Within PBEsol + Landauer transport, Mg at the Σ9 (114)[1-10] symmetric tilt grain boundary in bcc W (substituting for W, 4.69 solute atoms per nm²) (remark: the same calculation in r2SCAN missed its lab check on pure metals' clean boundaries; may not be converged) is found to have a specific resistance added to the clean boundary's of 0.27 fΩ m², a specific resistance of 1.50 fΩ m², a mean electron reflection probability of 58.7 % and a Landauer conductance per area of 0.3920 ×10¹⁵ S/m². Within LAK + Landauer transport, boron at the (001) twist boundary (Σ5) of fcc copper (interstitial, 1.56 solute atoms/nm²) (remark: the same calculation in r2SCAN missed its lab check on pure metals' clean boundaries; the solute changed the boundary's structure; may not be converged) is found to have a specific resistance added to the clean boundary's of 0.042 fΩ m², a specific resistance of 0.198 fΩ m², a mean electron reflection probability of 18.0 % and a Landauer conductance per area of 0.9058 ×10¹⁵ S/m².